{"compound": "Y2Ga3", "space_group": "I4/mmm", "method": "r²SCAN, from the Fermi surface", "⟨ħω_p⟩ [eV]": 5.36}
{"compound": "Y3AuAl3", "space_group": "Cmcm", "method": "r²SCAN, from the Fermi surface", "⟨ħω_p⟩ [eV]": 2.49}
{"compound": "Pd4Si", "space_group": "Cmmm", "method": "r²SCAN, from the Fermi surface", "⟨ħω_p⟩ [eV]": 5.38}
{"compound": "Ti5Ga2C3", "space_group": "R-3m", "method": "r²SCAN, from the Fermi surface", "⟨ħω_p⟩ [eV]": 3.51}
{"compound": "Zr4Pd2N", "space_group": "Fd-3m", "method": "r²SCAN, from the Fermi surface", "⟨ħω_p⟩ [eV]": 2.04}
{"compound": "CrPd4", "space_group": "I4/m", "method": "r²SCAN, from the Fermi surface", "⟨ħω_p⟩ [eV]": 4.01}
{"compound": "MgRh2", "space_group": "P63/mmc", "method": "r²SCAN+rVV10, from the Fermi surface", "⟨ħω_p⟩ [eV]": 4.83}
{"compound": "Ni3Bi2S2", "space_group": "C2/m", "method": "r²SCAN+rVV10, from the Fermi surface", "⟨ħω_p⟩ [eV]": 3.79}